When a Ga atom (neighbours O at 1.79, 1.84 and 1.86 Å; nearest metal Ga at 3.03 Å; 2.0 Å from the defect) at an O vacancy (charge +1; the missing O was bonded to 1 In and 2 Ga; nearest metals Ga at 1.8 Å, Ga at 2.0 Å, In at 2.5 Å, In at 3.2 Å and Ga at 3.7 Å) in a-InGaZnO4 (cooling rate 3 K/ps) is calculated with DFT-r2SCAN (remark: a learned potential made the glass; this form is never the stable one in HSE06), the net s spin on the atom (in its PAW sphere) is 0.029 electrons, the net p spin on the atom (in its PAW sphere) is 0.056 electrons and the net d spin on the atom (in its PAW sphere) is 0.010 electrons.

We ran DFT-r2SCAN on a Ga atom (neighbours O at 1.83, 1.84 and 1.92 Å; nearest metal Ga at 2.95 Å; 1.56 Å from the defect) with the most spin in its sphere at an O vacancy (charge +1; the missing O was bonded to 2 Ga and 1 Zn; nearest metals Ga at 1.5 Å, Ga at 1.6 Å, Zn at 3.0 Å, Zn at 3.1 Å and Zn at 3.5 Å) in amorphous In-Ga-Zn oxide (In:Ga:Zn = 1:3:6) (remark: a learned potential made the glass; this form is never the stable one in HSE06) and found that its net s spin on the atom (in its PAW sphere) is 0.077 electrons, its net p spin on the atom (in its PAW sphere) is 0.084 electrons and its net d spin on the atom (in its PAW sphere) is 0.010 electrons.

We ran HSE06 on r2SCAN geometries on an O atom (neighbours Ga at 1.83 Å (which has 3 O), Ga at 1.86 Å (4 O), Zn at 2.18 Å (4 O); 2.8 Å from the defect) at an O vacancy (charge +1; the missing O was bonded to 1 Ga and 2 Zn; nearest metals Zn at 1.7 Å, Ga at 1.9 Å, Zn at 2.1 Å, Ga at 3.1 Å and Ga at 3.4 Å) in a-GaZnO (Ga:Zn = 1:1) (remark: a learned potential made the glass; this form is never the stable one in HSE06) and found that its net s spin on the atom (in its PAW sphere) is 0.005 electrons and its net p spin on the atom (in its PAW sphere) is 0.076 electrons.

When a Ga atom (neighbours O at 1.84, 1.85, 1.86 and 1.87 Å; nearest metal Ga at 3.07 Å; 4.65 Å from the defect) at an O vacancy (charge +1; the missing O was bonded to 1 In and 2 Ga; nearest metals Ga at 1.5 Å, Ga at 2.0 Å, In at 2.5 Å, Ga at 3.3 Å and Ga at 3.6 Å) in amorphous In-Ga oxide (In:Ga = 1:5) is calculated with DFT-r2SCAN (remark: a learned potential made the glass; this form is never the stable one in HSE06), the net s spin on the atom (in its PAW sphere) is 0.002 electrons, the net p spin on the atom (in its PAW sphere) is 0.001 electrons and the net d spin on the atom (in its PAW sphere) is 0.001 electrons.

When an O atom (neighbours Zn at 1.95 Å (which has 3 O), Zn at 2.00 Å (4 O), Zn at 2.02 Å (3 O), Zn at 2.06 Å (4 O); 2.53 Å from the defect) at an O vacancy (charge +1; the missing O was bonded to 1 In and 3 Zn; nearest metals Zn at 1.3 Å, Zn at 1.7 Å, Zn at 2.3 Å, In at 2.6 Å and Zn at 3.3 Å) in a-InZnO (In:Zn = 1:5) is calculated with HSE06 on r2SCAN geometries (remark: a learned potential made the glass; it may ionize in a larger cell; this form is never the stable one in HSE06), the net s spin on the atom (in its PAW sphere) is 0.009 electrons and the net p spin on the atom (in its PAW sphere) is 0.052 electrons.

When an O atom (neighbours Ga at 1.79 Å (which has 4 O), Ga at 1.86 Å (3 O), Ga at 1.89 Å (4 O); 2.98 Å from the defect) at an O vacancy (charge +1; the missing O was bonded to 3 Ga; nearest metals Ga at 1.8 Å, Ga at 2.1 Å, Ga at 3.0 Å, Ga at 3.2 Å and Ga at 3.3 Å) in Ga2O3 (amorphous) is calculated with LAK on r2SCAN geometries (remark: a learned potential made the glass; this form is never the stable one in HSE06), the net s spin on the atom (in its PAW sphere) is 0.005 electrons and the net p spin on the atom (in its PAW sphere) is 0.039 electrons.

When a Zn atom (neighbours O at 1.91, 1.95 and 2.00 Å; nearest metal Zn at 2.77 Å; 1.84 Å from the defect) at an O vacancy (charge +1; the missing O was bonded to 4 Zn; nearest metals Zn at 1.8 Å, Zn at 2.0 Å, Zn at 2.1 Å, Ga at 2.9 Å and Zn at 3.0 Å) in a-GaZnO (Ga:Zn = 1:2) is calculated with LAK on r2SCAN geometries (remark: a learned potential made the glass; this form is never the stable one in HSE06), the net s spin on the atom (in its PAW sphere) is 0.030 electrons, the net p spin on the atom (in its PAW sphere) is 0.042 electrons and the net d spin on the atom (in its PAW sphere) is 0.010 electrons.

We ran HSE06 on r2SCAN geometries on an O atom (neighbours Ga at 2.05 Å (which has 5 O), In at 2.14 Å (5 O), In at 2.16 Å (6 O), In at 2.25 Å (4 O); 5.12 Å from the defect) at an O vacancy holding one H (charge 0; as H on metal; the missing O was bonded to 1 In and 2 Ga; nearest metals In at 2.0 Å, Zn at 2.2 Å, In at 3.1 Å, Ga at 3.2 Å and Ga at 3.2 Å) in amorphous In-Ga-Zn-O (In:Ga:Zn = 2:3:1) (remark: a learned potential made the glass; this form is never the stable one in HSE06) and found that its net s spin on the atom (in its PAW sphere) is 0.008 electrons and its net p spin on the atom (in its PAW sphere) is 0.061 electrons.

When an O atom (neighbours Ga at 1.83 Å (which has 4 O), Zn at 1.89 Å (4 O), Zn at 1.91 Å (4 O); 2.87 Å from the defect) at an O vacancy (charge +1; the missing O was bonded to 2 Ga and 2 Zn; nearest metals Zn at 1.4 Å, Ga at 1.8 Å, Zn at 2.3 Å, Ga at 2.3 Å and Ga at 3.4 Å) in amorphous In-Ga-Zn-O (In:Ga:Zn = 1:3:2) is calculated with DFT-r2SCAN (remark: a learned potential made the glass; this form is never the stable one in HSE06), the net s spin on the atom (in its PAW sphere) is 0.004 electrons and the net p spin on the atom (in its PAW sphere) is 0.062 electrons.

We ran DFT-r2SCAN on an In atom (neighbours O at 2.05, 2.07, 2.11 and 2.12 Å; nearest metal Zn at 2.95 Å; 2.16 Å from the defect) at an O vacancy (charge +1; the missing O was bonded to 3 In; nearest metals In at 2.1 Å, In at 2.2 Å, In at 2.6 Å, In at 3.3 Å and Zn at 3.5 Å) in amorphous In-Ga-Zn oxide (In:Ga:Zn = 2:1:2) (remark: a learned potential made the glass; this form is never the stable one in HSE06) and found that its net s spin on the atom (in its PAW sphere) is 0.014 electrons, its net p spin on the atom (in its PAW sphere) is 0.009 electrons and its net d spin on the atom (in its PAW sphere) is 0.005 electrons.

We ran DFT-r2SCAN on a Zn atom (neighbours O at 1.93, 1.96, 2.00 and 2.03 Å; nearest metal Zn at 2.91 Å; 5.93 Å from the defect) at an O vacancy holding one H (charge 0; as H on metal; the missing O was bonded to 1 Ga and 2 Zn; nearest metals Ga at 1.6 Å, Zn at 2.1 Å, Zn at 2.9 Å, Zn at 3.1 Å and Zn at 3.5 Å) in a-GaZnO (Ga:Zn = 1:5) (remark: a learned potential made the glass; this form is never the stable one in HSE06) and found that its net s spin on the atom (in its PAW sphere) is 0.002 electrons, its net p spin on the atom (in its PAW sphere) is 0.001 electrons and its net d spin on the atom (in its PAW sphere) is 0.001 electrons.

We ran DFT-r2SCAN on an O atom (neighbours Ga at 1.86 Å (which has 3 O), In at 2.21 Å (6 O), In at 2.21 Å (6 O), In at 2.40 Å (6 O); 3.1 Å from the defect) at an O vacancy (charge +1; the missing O was bonded to 1 In and 2 Ga; nearest metals Ga at 1.7 Å, In at 1.9 Å, Ga at 2.5 Å, Ga at 3.3 Å and In at 3.4 Å) in a-InGaO (In:Ga = 1:1) (remark: a learned potential made the glass; this form is never the stable one in HSE06) and found that its net s spin on the atom (in its PAW sphere) is 0.003 electrons and its net p spin on the atom (in its PAW sphere) is 0.035 electrons.